Ti₂Ir₂PtZn (space group Cmmm); DFT (r2SCAN); compression modulus: 228 GPa
Hf₂W₃Al (space group R3̄m); DFT (r2SCAN); compression modulus: 195 GPa
VRu₃ (space group C2/m); DFT (r2SCAN); compression modulus: 287 GPa
Ca₃O(CO₄) (space group I4/mcm); DFT (r2SCAN); compression modulus: 117 GPa
BaMn₄FeGeP₂ (space group P4/mmm); DFT (r2SCAN); compression modulus: 62 GPa
BeAl₂O₄ (space group Fd3̄m); r2SCAN+rVV10; compression modulus: 229 GPa; vs lab value: BeAl2O4 (chrysoberyl): bulk modulus = 242 GPa (single crystal, isothermal, K' assumed 4, diamond anvil cell XRD)
Zr2Nb3Si4 (space group P21/c); DFT (r2SCAN); compression modulus: 178 GPa
TlScZr₂Se₆ (space group P3̄1m); DFT (r2SCAN); compression modulus: 26 GPa
Be₂Al₃PN₆ (space group P31m); DFT (r2SCAN); compression modulus: 210 GPa
α-Li₅AlO₄; DFT (r2SCAN); compression modulus: 89 GPa
ZnSiSe₂ (space group Pnma); r2SCAN+rVV10; compression modulus: 33 GPa
Sr7PbO8 (space group Fm-3m); DFT (r2SCAN); compression modulus: 95 GPa